Crystal  Case  Method  Remark  Result
gaseous P2H4  name: diphosphane  binary-encounter-Bethe (BEB) theory on Hartree-Fock orbitals with an ωB97M-V threshold  not checked against measurements  peak total electron-impact ionization cross section 8.90 Å²; electron energy at the peak of the ionization cross section 59 eV
gaseous ScCl2(SH)  name: dichloro(sulfanyl)scandium  binary-encounter-Bethe (BEB) theory on Hartree-Fock orbitals with an ωB97M-V threshold  not checked against measurements; Hartree-Fock's electronic state may differ from DFT's  peak total electron-impact ionization cross section 13.1 Å²; electron energy at the peak of the ionization cross section 68 eV
gaseous IF6  name: iodine hexafluoride  binary-encounter-Bethe (BEB) theory on Hartree-Fock orbitals with an ωB97M-V threshold  not checked against measurements; its ionization threshold is unsure  peak total electron-impact ionization cross section 8.53 Å²; electron energy at the peak of the ionization cross section 126 eV
gaseous ZnMe2(OMe2)  name: (dimethyl ether)dimethylzinc  binary-encounter-Bethe (BEB) theory on Hartree-Fock orbitals with an ωB97M-V threshold  not checked against measurements  peak total electron-impact ionization cross section 16.2 Å²; electron energy at the peak of the ionization cross section 80 eV
gaseous Mo(C4H6)(CO)4  name: (butadiene)tetracarbonylmolybdenum  binary-encounter-Bethe (BEB) theory on Hartree-Fock orbitals with an ωB97M-V threshold  not checked against measurements; Hartree-Fock's electronic state may differ from DFT's  peak total electron-impact ionization cross section 24.5 Å²; electron energy at the peak of the ionization cross section 84 eV
gaseous MoF5(NHMe)  name: pentafluoro(methylamido)molybdenum  binary-encounter-Bethe (BEB) theory on Hartree-Fock orbitals with an ωB97M-V threshold  not checked against measurements; Hartree-Fock's electronic state may differ from DFT's  peak total electron-impact ionization cross section 12.2 Å²; electron energy at the peak of the ionization cross section 112 eV
gaseous MoSCl  name: chlorosulfidomolybdenum  binary-encounter-Bethe (BEB) theory on Hartree-Fock orbitals with an ωB97M-V threshold  not checked against measurements; Hartree-Fock's electronic state may differ from DFT's  peak total electron-impact ionization cross section 11.3 Å²; electron energy at the peak of the ionization cross section 67 eV
gaseous SiHBr2  name: dibromosilyl radical  binary-encounter-Bethe (BEB) theory on Hartree-Fock orbitals with an ωB97M-V threshold  not checked against measurements  peak total electron-impact ionization cross section 11.3 Å²; electron energy at the peak of the ionization cross section 60 eV
gaseous In(allyl)2  name: bis(allyl)indium  binary-encounter-Bethe (BEB) theory on Hartree-Fock orbitals with an ωB97M-V threshold  not checked against measurements  peak total electron-impact ionization cross section 19.6 Å²; electron energy at the peak of the ionization cross section 71 eV
gaseous Ta(NEt)F3  name: (ethylimido)trifluorotantalum  binary-encounter-Bethe (BEB) theory on Hartree-Fock orbitals with an ωB97M-V threshold  not checked against measurements; Hartree-Fock's electronic state may differ from DFT's  peak total electron-impact ionization cross section 13.3 Å²; electron energy at the peak of the ionization cross section 93 eV
gaseous AsCl2(OEt)  name: dichloro(ethoxy)arsine  binary-encounter-Bethe (BEB) theory on Hartree-Fock orbitals with an ωB97M-V threshold  not checked against measurements  peak total electron-impact ionization cross section 15.7 Å²; electron energy at the peak of the ionization cross section 76 eV
gaseous Cu(NEt2)  name: (diethylamido)copper  binary-encounter-Bethe (BEB) theory on Hartree-Fock orbitals with an ωB97M-V threshold  not checked against measurements; Hartree-Fock's electronic state may differ from DFT's  peak total electron-impact ionization cross section 16.3 Å²; electron energy at the peak of the ionization cross section 84 eV
gaseous TiCpF3  name: (cyclopentadienyl)trifluorotitanium  binary-encounter-Bethe (BEB) theory on Hartree-Fock orbitals with an ωB97M-V threshold  not checked against measurements; Hartree-Fock's electronic state may differ from DFT's  peak total electron-impact ionization cross section 14.9 Å²; electron energy at the peak of the ionization cross section 94 eV
gaseous LaI3  name: lanthanum triiodide  binary-encounter-Bethe (BEB) theory on Hartree-Fock orbitals with an ωB97M-V threshold  not checked against measurements; Hartree-Fock's electronic state may differ from DFT's  peak total electron-impact ionization cross section 20.6 Å²; electron energy at the peak of the ionization cross section 54 eV
gaseous TaOI2  name: diiodooxotantalum  binary-encounter-Bethe (BEB) theory on Hartree-Fock orbitals with an ωB97M-V threshold  not checked against measurements; Hartree-Fock's electronic state may differ from DFT's  peak total electron-impact ionization cross section 15.0 Å²; electron energy at the peak of the ionization cross section 62 eV
gaseous ZrCl3(OPh)  name: trichloro(phenoxo)zirconium  binary-encounter-Bethe (BEB) theory on Hartree-Fock orbitals with an ωB97M-V threshold  not checked against measurements; Hartree-Fock's electronic state may differ from DFT's  peak total electron-impact ionization cross section 25.2 Å²; electron energy at the peak of the ionization cross section 76 eV
gaseous MoOF  name: fluorooxomolybdenum  binary-encounter-Bethe (BEB) theory on Hartree-Fock orbitals with an ωB97M-V threshold  not checked against measurements; Hartree-Fock's electronic state may differ from DFT's  peak total electron-impact ionization cross section 6.47 Å²; electron energy at the peak of the ionization cross section 94 eV
gaseous IrCp(C2Me2)  name: (2-butyne)(cyclopentadienyl)iridium  binary-encounter-Bethe (BEB) theory on Hartree-Fock orbitals with an ωB97M-V threshold  not checked against measurements; Hartree-Fock's electronic state may differ from DFT's  peak total electron-impact ionization cross section 26.8 Å²; electron energy at the peak of the ionization cross section 73 eV
gaseous RhCp(CO)(py)  name: carbonyl(cyclopentadienyl)(pyridine)rhodium  binary-encounter-Bethe (BEB) theory on Hartree-Fock orbitals with an ωB97M-V threshold  not checked against measurements; Hartree-Fock's electronic state may differ from DFT's  peak total electron-impact ionization cross section 31.4 Å²; electron energy at the peak of the ionization cross section 78 eV
gaseous Ta(NEt2)2  name: bis(diethylamido)tantalum  binary-encounter-Bethe (BEB) theory on Hartree-Fock orbitals with an ωB97M-V threshold  not checked against measurements; Hartree-Fock's electronic state may differ from DFT's  peak total electron-impact ionization cross section 31.5 Å²; electron energy at the peak of the ionization cross section 72 eV
gaseous ScI2  name: scandium diiodide  binary-encounter-Bethe (BEB) theory on Hartree-Fock orbitals with an ωB97M-V threshold  not checked against measurements; its ionization threshold is unsure; Hartree-Fock's electronic state may differ from DFT's; may be too high, from the shift of the highest orbital  peak total electron-impact ionization cross section 17.6 Å²; electron energy at the peak of the ionization cross section 48 eV
gaseous SO2I2  name: diiododioxosulfur  binary-encounter-Bethe (BEB) theory on Hartree-Fock orbitals with an ωB97M-V threshold  not checked against measurements  peak total electron-impact ionization cross section 13.9 Å²; electron energy at the peak of the ionization cross section 70 eV
gaseous CF3CF2CHF2  name: 1,1,1,2,2,3,3-heptafluoropropane  binary-encounter-Bethe (BEB) theory on Hartree-Fock orbitals with an ωB97M-V threshold  its ionization threshold is unsure  peak total electron-impact ionization cross section 10.6 Å²
gaseous WCp2H  name: bis(cyclopentadienyl)hydridotungsten  binary-encounter-Bethe (BEB) theory on Hartree-Fock orbitals with an ωB97M-V threshold  not checked against measurements; Hartree-Fock's electronic state may differ from DFT's  peak total electron-impact ionization cross section 28.1 Å²; electron energy at the peak of the ionization cross section 70 eV